{"formula": "type-B CoSi2 on silicon doped at 1.95 × 10²⁰ cm⁻³ with arsenic occupying 1/3 of the sites in plane 2", "xc": "PBE", "electron barrier [eV]": 0.0802, "work of separation [J/m²]": 2.66, "Fermi level's depth in the slab's own bands [eV]": 0.00, "log10 of the p-type contact resistivity [Ω cm²]": -8.20}
{"formula": "Si(110) covered with 2 atomic planes of GaP and topped with Al", "xc": "r2SCAN", "electron barrier [eV]": 0.836}
{"formula": "Sc3Si5/Si (1/3 Ga in plane 1, doping 3 × 10²⁰ cm⁻³)", "xc": "PBE", "electron barrier [eV]": 0.260, "work of separation [J/m²]": 2.64, "Fermi level's depth in the slab's own bands [eV]": 0.00, "log10 of the p-type contact resistivity [Ω cm²]": -8.81}
{"formula": "Ti on 3-plane BeTe on Ge(110)", "xc": "LDA", "electron barrier [eV]": 0.932, "work of separation [J/m²]": 1.16, "pinning slope S": 0.20}
{"formula": "type-B NiSi2 on silicon with platinum first at the interface and a substrate doping of 3 × 10²⁰ cm⁻³", "xc": "LDA", "electron barrier [eV]": 0.349, "work of separation [J/m²]": 2.39, "Fermi level's depth in the slab's own bands [eV]": 0.00, "log10 of the n-type contact resistivity [Ω cm²]": -9.06, "log10 of the p-type contact resistivity [Ω cm²]": -9.05}
{"formula": "Ag on 2-plane ZnSe on GaAs(110)", "xc": "PBE", "electron barrier [eV]": 1.22, "log10 of the density of mid-gap states [per eV and cm²]": 13.75, "work of separation [J/m²]": 0.724}
{"formula": "contact with 3 atomic layers of ZnSe sandwiched between Ca and GaP(110)", "xc": "PBE", "electron barrier [eV]": 1.60, "log10 of the density of mid-gap states [per eV and cm²]": 12.54, "work of separation [J/m²]": 0.779}
{"formula": "contact with 1 atomic layers of MgS sandwiched between Ti and GaP(110)", "xc": "LDA", "electron barrier [eV]": 1.58, "log10 of the density of mid-gap states [per eV and cm²]": 13.59, "work of separation [J/m²]": 1.66, "pinning slope S": 0.33}
{"formula": "Ca/Si(3 ML)/GaP(110)", "xc": "PBE", "electron barrier [eV]": 1.49, "log10 of the density of mid-gap states [per eV and cm²]": 13.28, "work of separation [J/m²]": 2.76}
{"formula": "Ca on 3-plane MgS on GaAs(110)", "xc": "LDA", "electron barrier [eV]": 0.638, "work of separation [J/m²]": 1.44}
{"formula": "Ag on GaP(110)", "xc": "r2SCAN", "electron barrier [eV]": 1.54, "measured": "Ag on GaP: Schottky barrier for electrons = 1.2 eV (300 K, n-type, chemically etched surface, photoresponse)"}